Calculated properties

When the reaction O-Zr(C5H5)(NMe2)2* + H2O2 → O-Zr(C5H5)(NMe2)(OOH)* + HNMe2 (co-reactant's ligand exchange; following O-H* + ZrCp(NMe2)3 → O-Zr(C5H5)(NMe2)2* + HNMe2; the grafted Zr is bonded to one O of the surface) on (101) surface of α-cristobalite SiO$_{2}$ with 4.9 Q³ silanols per nm² (1.63 nm² cell) is calculated with transition-state theory on RPBE//r2SCAN+rVV10 (remark: r2SCAN+rVV10 missed its lab check on barriers; a barrierless path may exist; a lower path may exist), the log10 of the number of barrier crossings per second per free site from the gas at 1 Torr and 100 °C is -6.7, the log10 of the number of barrier crossings per second per free site from the gas at 1 Torr and 200 °C is -5.2, the log10 of the number of barrier crossings per second per free site from the gas at 1 Torr and 300 °C is -4.2 and the log10 of the number of barrier crossings per second per free site from the gas at 1 Torr and 400 °C is -3.4.